DFT results

MgSnGeO5 (C2/c, no. 15) by DFT-r2SCAN → electron effective mass in the lightest direction 0.32 mₑ, m*e along the heaviest axis 0.34 mₑ, electron effective mass for density of states calculations 0.32 mₑ, vertical energy gap from the conduction band edge to the next band up 3.25 eV, smallest vertical gap to the next band up among states near the conduction band edge 3.11 eV, energy separation between the CBM and the opposite-spin conduction band edge 0.00 eV